[r2SCAN+rVV10] TiO (titanium monoxide) (space group P-62m): spin polarisation of the current, negative for the minority spin = 0.0 %, root-mean-square Fermi velocity = 4.08 10⁵ m/s, lowest plasma frequency of any direction = 1.91 eV, resistivity times mean free path = 54.3 10⁻¹⁶ Ω m², resistivity times mean free path, along the best axis = 53.1 10⁻¹⁶ Ω m², resistivity times mean free path, along the worst axis = 56.9 10⁻¹⁶ Ω m²